Calculated properties

hydroxylated bixbyite In₂O₃(111) (3.4 bridging OH nm⁻²) after exchange of 0.6 OH nm⁻² for Cl, reaction OH(surface) + HCl(g) → Cl(surface) + H2O(g), 1.78 nm² cell; r2SCAN+rVV10 (remark: not checked against measurements); mean energy of reaction for building up this coverage from zero: -1.05 eV
amorphous InGaZnO4 of low density (5.53 g/cm³), O atom (bonded to 2 In and 1 Zn at 1.79 to 2.12 Å), defect-free, quenched sample 3; r2SCAN with semicore states (remark: such values missed their lab check; a learned potential made the glass); nuclear quadrupole coupling constant C_Q of ¹⁷O: 4.85 MHz
zircon (ZrSiO₄), Al incorporated on the Si sublattice; DD-RSH-CAM (remark: a lower state may be missing; the carriers may be the host's own; a charge may not be stable; a further charge may be stable; this method missed its lab check); highest stable charge q: 1 e
a single Ru adatom on Cu(111) with Bi in a quarter of its top layer; transition-state theory on PBEsol with r2SCAN+rVV10's prefactor (remark: not checked against measurements; the adatom is metastable, as it's lower once it enters or rearranges the surface; functionals disagree on its spin; the added element's arrangement is assumed; the prefactor is assumed, and may be tenfold off); k_ex per path, adatom ↔ surface atom (T = 25 °C): 1.6e-05 s⁻¹; k_ex per path, adatom ↔ surface atom (T = 100 °C): 0.046 s⁻¹; k_ex per path, adatom ↔ surface atom (T = 250 °C): 400 s⁻¹; k_ex per path, adatom ↔ surface atom (T = 400 °C): 62000 s⁻¹
amorphous In-Zn-O with In:Zn = 1:1, Zn atom (neighbours O at 1.93, 1.99 and 1.99 Å; nearest metal Zn at 2.83 Å; 1.96 Å from the defect) at an O vacancy (charge +1; the missing O was bonded to 1 In and 2 Zn; nearest metals Zn at 1.7 Å, Zn at 2.0 Å, In at 2.4 Å, In at 3.4 Å and Zn at 3.6 Å); LAK on r2SCAN geometries (remark: a learned potential made the glass; the structure isn't a minimum in HSE06; it may ionize in a larger cell; this form is never the stable one in HSE06); N_s↑ − N_s↓ in the atom's PAW sphere: 0.039 electrons; p contribution to the atom's net spin in its projector augmented-wave (PAW) sphere: 0.046 electrons; spin-up minus spin-down d occupation in the atom's PAW sphere: 0.009 electrons
dried amorphous SiO2, with strained, exposed Si and 1.4 free OH per nm², (dimethylamino)trimethylsilane adsorbed, 1.45 nm² cell; rev-vdW-DF2//r2SCAN+rVV10 (remark: not checked against measurements; one patch of a glass that a learned potential made; the slab has a lower form); molecular adsorption energy (negative if bound): -1.71 eV
hydroxyl-covered monoclinic HfO₂(1̄11) with OH densities of 2.3 nm⁻² (terminal) and 2.3 nm⁻² (bridging), surface Hf atom (bonded to 6 O, and to Xe of the adsorbate; 1.9 Å below the adsorbate-free surface's top heavy atom) beside reacted XeF2 (split into Xe (on Hf) and 2 × F (on Hf)), coverage 0.76 per nm²; HSE06 ΔSCF on r2SCAN+rVV10 geometries (remark: its lab check passed, but had no case like this; its calibration, in a metal, may not carry over; other products may be lower; less sure for a transition metal in a compound); E_B(Hf 4f7/2) (adsorbate-free surface E_vac = 0, calibrated to one experimental line): 21.37 eV
H-terminated Si(100)-(2×1), one H per surface dimer atom, Hf(NO3)4 adsorbed, 1.18 nm² cell; ωB97M-V//r2SCAN+rVV10 (remark: not checked against measurements; a lower, reacted state exists); molecular adsorption energy (negative if bound): -0.61 eV
Si substituting for Mo at the Σ3 (111)[1-10] symmetric tilt grain boundary in bcc Mo, one Si atom per 0.17 nm² of boundary, pulled along its normal at 0 K with the lateral lattice held, 30-site bicrystal 4.5 Å across at its narrowest with boundaries 14 Å apart; RPBE (remark: not checked against measurements); theoretical tensile strength change compared with the solute-free boundary: -22.5 %
hcp Ru(10-10) with one adsorbed Al atom per cell, cut with its top layer 0.78 Å above the next, 92 Å² surface cell; r²SCAN; mean Ru-Al bond length between added atoms and substrate: 2.54 angstrom
amorphous In-Ga-O with In:Ga = 1:1, O atom (of a hydroxyl; neighbours Ga at 1.88 Å (which has 4 O), Ga at 2.12 Å (5 O), In at 2.39 Å (6 O); H at 0.999 Å; 1.0 Å from the defect) at interstitial H (charge +1; as a hydroxyl; nearest metals Ga at 2.3 Å, Ga at 2.3 Å, Ga at 2.5 Å, Ga at 2.9 Å and In at 3.2 Å); r²SCAN (remark: such values missed their lab check; a learned potential made the glass; the sign means little, as η is near 1); nuclear quadrupole coupling constant C_Q of ¹⁷O: -5.02 MHz; asymmetry parameter η of the electric field gradient tensor: 0.89
V_O defect in the interface region of SiO₂ on GaN(11̄00), 5.4 Å into the amorphous SiO2 from interface 2, at a site bonded to 2 Si; r²SCAN (remark: one site in one model; a metastable level in HSE06; the same calculation in HSE06 missed its lab check); E_t − E_v (+2/+1), GaN: 0.42 eV